Compound & Symmetry & System & Theory & Remark & Theoretical band gap [eV] & measured \\
\hline
BaZnBiSb & I4/mmm & (100) surface, 6.8 Å film & hybrid DFT (HSE06) & - & 0.00 & - \\
tetragonal GaNi$_{2}$Zr$_{2}$Sb & I$\bar{4}$2d & (110)-oriented surface, 10.5 Å thick film & DFT-PBEsol & - & 0.00 & - \\
monoclinic SnWNbS$_{6}$ & Cm & 2D slab, 1L & HSE06+D3(BJ) & - & 0.00 & - \\
monoclinic PtHf$_{2}$Ge$_{2}$ & C2/m & (010)-oriented surface, 4.0 Å thick film & hybrid DFT (HSE06) & - & 0.00 & - \\
CaYLi2Pb2 & C2/m & - & DFT-PBEsol & - & 0.00 & - \\
Cr3Si & Pm-3n & - & hybrid DFT (HSE06) & - & 0.00 & band gap 0 eV (A15, metallic, no gap) \\
monoclinic LiSeAsS & Cm & - & hybrid DFT (HSE06) & - & 0.69 & - \\
rhombohedral Al$_{2}$In$_{3}$N$_{4}$As & R3m & - & DFT (r2SCAN) & - & 0.00 & - \\
monoclinic TlSrO$_{2}$Br & P2$_{1}$/m & (001)-oriented surface, 16.4 Å thick film & hybrid DFT (HSE06) & - & 3.12 & - \\
tetragonal VY$_{2}$AsO$_{8}$ & I$\bar{4}$m2 & - & B3LYP & - & 5.40 & - \\
tetragonal Pb4SSeTe2 & P4mm, #99 & - & PBE0 & - & 1.28 & - \\
hexagonal SnHgCa & P6$_{3}$mc & (10$\bar{1}$0)-oriented surface, 16.6 Å thick film & HSE12s & - & 0.00 & - \\
Zr2SSe2Te & Cm & sheet, 1 layer & TM & doubtful: the gap is so narrow that the bands may be crossed or inverted & 0.04 & - \\
orthorhombic silicon monosulfide & Imma & - & SCAN & - & 0.43 & - \\
monoclinic HfIn$_{2}$Cl$_{2}$Br$_{4}$ & C2/m & (001)-oriented surface, 17.9 Å thick film & HISS+SOC & - & 4.07 & - \\
Ta3NbP4 & Imm2 & (100) surface, 8.2 Å film & hybrid DFT (HSE06) & - & 0.00 & - \\
tetragonal InIr$_{2}$Ca$_{2}$ & P4/mbm & (100)-oriented surface, 6.9 Å thick film & hybrid DFT (HSE06) & - & 0.00 & - \\
tetragonal VTaSi$_{2}$AsP & P4mm & - & r2SCAN+SOC & - & 0.00 & - \\
triclinic Pt$_{3}$NiPd$_{8}$ & P1 & - & DFT (r2SCAN) & - & 0.00 & - \\
FeCoNi3 & I4mm & (110) surface, 5.2 Å film & HISS & - & 0.00 & - \\
Al2InGaN4 & Cm & - & DFT-PBEsol & doubtful: it relaxed to a cell whose proportions differ from the given one's by over 8% & 1.46 & - \\
monoclinic ordered Mo$_{0.875}$W$_{0.125}$N & C2/m & - & BEEF-vdW & - & 0.00 & - \\
TiRhGe & - & (11-20) film, about 9 Å thick (on the ordered crystal's own axes), with Cu for the outermost Rh & DFT (r2SCAN) & - & 0.00 & - \\
tetragonal ZnBa$_{2}$ & I4/mcm & (101)-oriented surface, 11.0 Å thick film & DFT (r2SCAN) & - & 0.00 & - \\